crystal  symmetry  functional  remark  formation energy referenced to the P$\bar{3}$m1 phases of Ba$_{3}$SrNb$_{2}$O$_{9}$ and Ba$_{3}$SrTa$_{2}$O$_{9}$ [meV atom⁻¹]
Ba$_{3}$SrTaNbO$_{9}$  P3m1, #156  LDA  doubtful: it includes the strain energy of another functional's geometry  -0.117